First-principles data

In6N3PAs2 [P3m1, no. 156], P3m1 order with 17% unlike pairs
functional: DFT-r2SCAN
formation energy: -0.03 eV/atom

C10H2I2O2S2 [C2/c]
functional: r2SCAN+D3(BJ)
remark: doubtful
effective mass of electrons: 3.84 mₑ

La4Ni3PdO10 [P-1, no. 2]
functional: DFT-HSE06
calculated bandgap: 2.85 eV

ordered Sn1.5Si0.5Pb [P3m1, no. 156], on the lattice of Sn3Ge2Si
functional: DFT-HSE06
D(E) averaged from about 0.4 eV below to about 0.4 eV above EF: 0.098 states/eV per atom